{"formula": "Heusler Co2MnGa", "sg": "Fm-3m", "case": "-0.8% uniaxial strain along [110]", "xc": "r²SCAN", "softest optical mode frequency at q = 0 (negative if unstable) [cm^-1]": 229.4}
{"formula": "GaBP2", "sg": "R3m", "case": "+3% isotropic strain within the (0001) plane", "xc": "PET-OMAD-S+D3(BJ) (machine-learned potential)", "average volume per atom [Å³/atom]": 15.9}
{"formula": "Zr4Ta4AgAu3", "sg": "I4mm", "xc": "PBEsol", "density of states within about 0.4 eV of the Fermi energy [states/eV per atom]": 0.816, "VRH shear modulus G [GPa]": 60.01, "aggregate Young's modulus Y (VRH) [GPa]": 160.1, "highest Γ-point phonon frequency of the simulation cell [cm^-1]": 201.0, "ΔH_mix relative to ZrTaAg (P4/nmm) and ZrTaAu (P4/nmm) [meV per atom]": -3.308, "Poisson's ratio (Hill)": 0.334}
{"formula": "AlBiO3", "sg": "C2/m", "case": "+2% isotropic strain within the (001) plane", "xc": "r2SCAN+D4", "strain energy per atom [meV per atom]": 5.113, "mean biaxial stress (tension positive) [GPa]": 3.442}
{"formula": "Au5Cu", "sg": "P-62m", "case": "on the lattice of Au5Ag", "xc": "r²SCAN", "mean distance to the closest neighbouring atom [Å]": 2.857, "average distance from the Cu site to its 12 nearest neighbors [Å]": 2.906}
{"formula": "Na2AuCoO4", "sg": "Cm", "case": "-0.75% isotropic strain within the (100) plane", "xc": "HSE06", "calculated bandgap energy [eV]": 3.71}
{"formula": "Ag9Li", "sg": "P4/mmm", "xc": "r²SCAN", "remark": "doubtful", "density of states within about 0.2 eV of the Fermi energy [states/eV per atom]": 0.244}
{"formula": "In3Ga", "sg": "Pm-3m", "xc": "r²SCAN", "softest optical mode frequency at q = 0 (negative if unstable) [cm^-1]": 32.55}
{"formula": "RbLiSnCl6", "sg": "P312", "xc": "HSE06", "calculated bandgap energy [eV]": 4.42}
{"formula": "ScAlN2", "sg": "R-3m", "case": "[1-100]–[11-20] shear strain: +6.75%", "xc": "HSE06", "calculated minimum vertical band gap [eV]": 3.661}
{"formula": "KAgO2", "sg": "C2/c", "case": "+1.5% biaxial strain in the (001) plane, other dimensions held", "xc": "PBEsol", "remark": "without LO-TO splitting", "maximum zone-center phonon frequency (no LO-TO splitting) [cm^-1]": 587}
{"formula": "WRu3Al2", "sg": "P4/mmm", "case": "+1% isotropic strain within the (100) plane", "xc": "PBEsol", "remark": "without LO-TO splitting", "maximum zone-center phonon frequency (no LO-TO splitting) [cm^-1]": 353}
{"formula": "ScInN2", "sg": "C2/m", "case": "+2.4% axial strain along [001] at fixed cross-section", "xc": "PET-OMat-S (machine-learned potential)", "strain energy per atom [meV per atom]": 6.532, "uniaxial stress (tension positive) [GPa]": 6.919}
{"formula": "MgSiSe3", "sg": "R-3", "xc": "r²SCAN", "formation energy [eV/atom]": -0.71}
{"formula": "In3GaS4", "sg": "R3m", "xc": "r2SCAN+D3(BJ)", "softest optical mode frequency at q = 0 (negative if unstable) [cm^-1]": 20.92}
{"formula": "CuZnAs", "sg": "P63mc", "xc": "PET-MAD-S 1.6 (machine-learned potential)", "average volume per atom [Å³/atom]": 17.9}
{"formula": "ScZnIn2", "sg": "P4/mmm", "xc": "HSE06", "density of states within about 0.2 eV of the Fermi energy [states/eV per atom]": 0.257, "Fermi velocity averaged over the Fermi surface [10⁵ m/s]": 9.508}
{"formula": "Ga2Al2PN3", "sg": "Pmm2", "xc": "PET-MAD-S 1.6 (machine-learned potential)", "remark": "without LO-TO splitting", "maximum zone-center phonon frequency (no LO-TO splitting) [cm^-1]": 696}
{"formula": "TaW2Mo", "sg": "Immm", "case": "under 16 GPa pressure", "xc": "TM", "average volume per atom [Å³/atom]": 15.4}
{"formula": "B3P2Sb", "sg": "P3m1", "case": "+1% isotropic strain within the (0001) plane", "xc": "PET-OMat-S (machine-learned potential)", "average volume per atom [Å³/atom]": 14.1}
{"formula": "Nb2MoRu4Ag", "sg": "P4/mmm", "xc": "PBEsol", "average volume per atom [Å³/atom]": 15.0}
{"formula": "Sc3Ti3In2", "sg": "Amm2", "xc": "HSE06", "magnetization M [Bohr magnetons per atom]": 0.84}
{"formula": "HgSc4Sb4S", "sg": "R3m", "xc": "r²SCAN", "remark": "doubtful", "reciprocal of the direction-averaged inverse hole effective mass [m_e]": 1.386}
{"formula": "Sn2Si3C4Ge", "sg": "P3m1", "xc": "r²SCAN", "cell length a [Å]": 3.419, "unit-cell edge length c [Å]": 14.33, "density [g/cm3]": 5.065, "mean distance to the closest neighbouring atom [Å]": 2.025, "minimum first-shell distance around Ge [Å]": 2.261, "longest center-to-vertex distance in the Ge coordination polyhedron [Å]": 2.366}
{"formula": "TaNb3B4", "sg": "Cm", "xc": "N12", "formation energy [eV/atom]": -0.97}
{"formula": "FrLiMgTeSe", "sg": "C2221", "xc": "PBEsol", "conduction-band effective mass [m_e]": 0.19}
{"formula": "In4GaP4Sb", "sg": "Imm2", "case": "under 3 GPa pressure", "xc": "HSE06", "average volume per atom [Å³/atom]": 25.2}
{"formula": "TaMo5Pt2", "sg": "P-4m2", "xc": "r²SCAN", "average volume per atom [Å³/atom]": 15.8}
{"formula": "Cs2RbTlCl4", "sg": "I4/mmm", "xc": "PBEsol", "average volume per atom [Å³/atom]": 37.3}
{"formula": "Sc5FeS6", "sg": "P-31m", "xc": "r²SCAN", "remark": "not the ground state; without LO-TO splitting", "maximum zone-center phonon frequency (no LO-TO splitting) [cm^-1]": 325}
{"formula": "GaTeCl", "sg": "P21/m", "xc": "LDA", "softest optical mode frequency at q = 0 (negative if unstable) [cm^-1]": 54.25}
{"formula": "L12 NiPt3", "sg": "Pm-3m", "xc": "EAM (force field)", "average volume per atom [Å³/atom]": 13.9}